1. Mg₆SeSTe₄ (C2/m): r2SCAN+rVV10 calculated band gap 1.0 eV
2. Y₃Pd₂Zn (P4/mmm): PBEsol calculated band gap 0.0 eV
3. YScIn2N4 (P-42m): PBEsol calculated band gap 0.8 eV
4. Ga₄As₂BiP (I4̄), +1.6% equibiaxial strain in (110), other strain components zero: LDA calculated band gap 0.0 eV
5. LaCuAl2Ga (I4mm), +3% biaxial strain in the (001) plane: HSE06 calculated band gap 0.0 eV
6. Hf2SSe2Te (P3m1), +1.5% uniaxial strain along [11-20]: HSE06+D3(BJ) calculated band gap 0.0 eV
7. AlInSbBi (Pmm2), -2.4% biaxial strain in the (010) plane, other dimensions held: HSE06 calculated band gap 0.4 eV
8. AgIn3 (P4/mmm): r2SCAN calculated band gap 0.0 eV
9. Ba₂RhPd (R3m), uniaxial [11̄00] strain of +0.75%: r2SCAN+rVV10 calculated band gap 0.0 eV
10. Th₄N₄ClF₃ (Cm): r2SCAN+SOC calculated band gap 2.5 eV
11. SnSiGe₂ (Pm), uniaxial [010] strain of +2%: r2SCAN+SOC calculated band gap 0.0 eV
12. TiZr₂Se₃S₃ (P1), same cell size and shape as HfZr₂Se₃S₃: HISS calculated band gap 1.5 eV
13. Al3P2As (Imm2): optB88-vdW calculated band gap 1.6 eV
14. HfTaNbCu (F4̄3m): r2SCAN calculated band gap 0.0 eV
15. LT-TiPtGe: evGW0@r2SCAN calculated band gap 1.4 eV
16. CGe₅ (P3m1): HSE06 calculated band gap 0.0 eV
17. RbIn4I5 (I4/m), +2.25% biaxial strain in the (001) plane, other dimensions held: HSE06 calculated band gap 2.6 eV
18. cristobalite-type AlPO₄ (I4̄): HSE06 calculated band gap 7.5 eV; vs experiment: AlPO4 (phase not stated): optical gap 8.1 eV
19. Si (C2/m), external pressure of 0.5 GPa: PBEsol (remark: doubtful: the gap is so narrow that the bands may be crossed or inverted) calculated band gap 0.1 eV; vs experiment: Si (diamond structure, Fd-3m) at ambient pressure: band gap 1.12 eV
20. ScGaAl₂N₄ (P3m1), uniaxial [0001] strain of -1%: PBEsol calculated band gap 3.0 eV
21. Mo₂Ru₃Ag₂Rh (Amm2): HSE06 calculated band gap 0.0 eV
22. TiPtS₂Se₂ (P3m1), uniaxial [11̄00] strain of -3%: TM calculated band gap 0.0 eV
23. Ca₂Pd₃Cu (R3̄m): HSE06 calculated band gap 0.0 eV
24. InGaSe₃ (Cc): GW (G0W0 from r2SCAN) calculated band gap 2.0 eV
25. GaAl₂BP₄ (P3m1): HSE06 calculated band gap 1.6 eV
26. HfRu₄Zn₂Ge (P4/mmm): AM05 calculated band gap 0.0 eV
27. TiIrRhSn (I4̄m2): AM05 calculated band gap 0.0 eV
28. CuAlO2 (R-3m): r2SCAN calculated band gap 0.9 eV
29. Zn2Cd3Se2Te3 (Imm2), at 2 GPa: r2SCAN calculated band gap 1.2 eV
30. InGa₅Al₂Sb₈ (R3m): r2SCAN calculated band gap 0.2 eV
31. Co₂Sn₃Pb (Fmm2): HSE06 calculated band gap 0.0 eV
32. Lu₂WMo (P4mm), same cell size and shape as Sc₂WMo: HSE06 calculated band gap 0.0 eV